We ran r2SCAN+rVV10 on monoclinic Sr₄Dy₄AgCu₂AuTe₆Se₆ (Pm, monoclinic) (temperature: 100) and found that its κ_L along c at 100 K (r2SCAN-BTE) is 1.38 W/(m K).